First-principles data

[GGA-PBEsol] SmCuO3 (Pm-3m): density of states N(E) averaged over approximately EF ± 0.2 eV = 1.464 states/eV per atom, spin polarisation of the electronic states near the Fermi level = 85.41 %, maximum local spin moment = 5.109 Bohr magnetons
[HISS] Y2CoIr2Au (C2/m, monoclinic): density of states N(E) averaged over approximately EF ± 0.2 eV = 0.411 states/eV per atom, spin polarisation of the electronic states near the Fermi level = -18.37 %, maximum local spin moment = 2.060 Bohr magnetons
[v2-sregTM] MgHgPt3Si (R3m, rhombohedral): density of states N(E) averaged over approximately EF ± 0.2 eV = 0.192 states/eV per atom
[mBEEF] La2Cu2AlInGa4 (Pmm2, orthorhombic): density of states N(E) averaged over approximately EF ± 0.2 eV = 0.274 states/eV per atom
[r²SCAN] Pt2Cu4Al (R3m): density of states N(E) averaged over approximately EF ± 0.2 eV = 0.369 states/eV per atom
[AM05] dinickel germanide (P-62m, hexagonal): density of states N(E) averaged over approximately EF ± 0.2 eV = 0.346 states/eV per atom
[TM] ErPtO2 (R-3m, rhombohedral), using the ErNiO2 cell parameters (remark: doubtful): density of states N(E) averaged over approximately EF ± 0.2 eV = 0.810 states/eV per atom, average vF = 2.620 10⁵ m/s, spin polarisation of the electronic states near the Fermi level = 5.15 %
[GGA-PBEsol] BaCd2 (P6/mmm): density of states N(E) averaged over approximately EF ± 0.2 eV = 0.770 states/eV per atom, average vF = 4.551 10⁵ m/s
[BEEF-vdW] HfMnCoSn (F-43m, cubic), using the TiMnCoSn cell parameters: density of states N(E) averaged over approximately EF ± 0.2 eV = 0.194 states/eV per atom, average vF = 1.622 10⁵ m/s, G_VRH = 126.9 GPa, polycrystalline Young's modulus (Hill) = 323.5 GPa, elastic constant C11 = 401.3 GPa, elastic constant C12 = 158.4 GPa
[r²SCAN] Ba2IrAu (R3m, rhombohedral) (remark: doubtful: the average over energy may be far from the value at the Fermi level itself, and can even change the other way): density of states N(E) averaged over approximately EF ± 0.2 eV = 0.664 states/eV per atom
[r²SCAN] Mg2TiAu2Ga2 (R-3m, rhombohedral): density of states N(E) averaged over approximately EF ± 0.2 eV = 0.496 states/eV per atom
[r2SCAN+rVV10] RhCo6Pt (P-6m2, hexagonal): density of states N(E) averaged over approximately EF ± 0.2 eV = 0.731 states/eV per atom, spin polarisation of the electronic states near the Fermi level = -59.79 %, maximum local spin moment = 2.016 Bohr magnetons, orbital moment of the most magnetic element = 0.062 Bohr magnetons
[HSE] Sc3GaO (Pmmm, orthorhombic): density of states N(E) averaged over approximately EF ± 0.2 eV = 0.387 states/eV per atom, energy relative to the Pm-3m phase = 65.95 meV atom⁻¹
[PBEsol+SOC] CoPtAs (P4/nmm, tetragonal), using the CoNiAs cell parameters: density of states N(E) averaged over approximately EF ± 0.2 eV = 0.267 states/eV per atom
[r²SCAN] Ta4NbMo (Amm2, orthorhombic): density of states N(E) averaged over approximately EF ± 0.2 eV = 1.119 states/eV per atom
[v2-sregTM] HfPd (P4/nmm), -1.5% biaxial strain in the (110) plane: density of states N(E) averaged over approximately EF ± 0.2 eV = 0.787 states/eV per atom, average vF = 2.819 10⁵ m/s